r2SCAN+D4 predicts that ZrTiSe4 [P2/m] has a calculated E_g^dir of 0.27 eV.